Computed values

We ran r2SCAN+SOC on the (110) surface of Rb3As2 (C2/c) (18.9 Å film) and found that its density of states within about 0.2 eV of the Fermi level is 0.948 states/eV per atom. We ran r2SCAN meta-GGA on Sc4HfAl2 (R-3m) and found that its volume is 21.4 Å³/atom. We ran r2SCAN meta-GGA on a neutral Si vacancy (site 1 of 2) in W2TiSi2C5 (P3m1) (40-atom cell) and found that its mean outward shift of the defect site's first shell of neighbours is 0.181 Å and its largest shift of a host atom is 0.227 Å. When the (010) facet of Mg₂NiGa₃ (Cmcm, orthorhombic) (thickness t = 8.5 Å) is calculated with HSE12, the work function is 3.91 eV. We ran r2SCAN meta-GGA on the point defect Te_I in AlICl₆ (P2₁, monoclinic) (1/6 substitution) (remark: doubtful: it includes the strain energy of another functional's geometry) and found that its substitution energy is -1.00 eV. We ran r2SCAN meta-GGA on the (110) facet of NaCl-type plutonium telluride (thickness t = 4.3 Å) and found that its net magnetic moment is 3.00 μB/atom. We ran HISS on WRu₂Zn (P4/mmm, tetragonal) and found that its calculated band gap is 0.00 eV. When the point defect Ag_Cu in ScCuGa₂ (Cmcm, orthorhombic) (1/8 substitution) is calculated with r2SCAN meta-GGA, the density of states within about 0.4 eV of the Fermi level is 0.372 states/eV per atom. We ran HSE06 hybrid DFT on the (101) facet of Ta₂Rh₂In (I4/mmm, tetragonal) (thickness t = 9.3 Å) and found that its density of states within about 0.2 eV of the Fermi level is 0.573 states/eV per atom. We ran DFT (PBEsol) on a (10-11) film of LaZn2As2 (about 10 Å thick (on the ordered crystal's own axes)) and found that its work function is 3.44 eV. We ran MACE-MPA-0+D3(BJ) (machine-learned potential) on LaGaAl₂O₆ (P-1, triclinic) (remark: doubtful: the cell and its end members may not have kept one structure) and found that its energy of mixing from LaAlO3 and GaAlO3 in the P21/m structure is 13.45 meV/atom. We ran DFT-LDA on the (110) facet of CoPt₂Ni (Pmm2, orthorhombic) (thickness t = 8.6 Å) (remark: doubtful: it includes the strain energy of another functional's geometry) and found that its surface energy is 2.52 J/m2.